NbN (niobium nitride) (Fm-3m), under 1.5 GPa pressure
functional: rSCAN
remark: doubtful: it includes the strain energy of another functional's geometry
enthalpy difference with respect to the P63/mmc structure: -17.07 meV/atom

D022 Mn₃Ga (I4/mmm), under 4 GPa pressure
functional: PET-OMat-S (machine-learned potential)
enthalpy difference with respect to the P63/mmc structure: -20.40 meV/atom

Mn (Im-3m), under 10 GPa pressure
functional: CHGNet 0.3.0 (machine-learned potential)
enthalpy difference with respect to the P63/mmc structure: 38.31 meV/atom